Task: estimate the r²SCAN+rVV10 result for Ti$_4$N$_5$ [I4/m].
Answer: volume 10.1 Å³ per atom

Task: estimate the HSE06 result for ZrW$_2$O$_8$ [C2/c].
Answer: magnetic moment 0.00 μB per atom

Task: estimate the HSE06 result for Cs$_{24}$Cr$_7$MoO$_{28}$ [P1].
Answer: calculated band gap 1.71 eV

Task: estimate the r²SCAN+rVV10 result for a neutral S vacancy in LiBiS$_2$ [R$\bar{3}$m].
Answer: change of the net moment by a vacancy 0.00 μB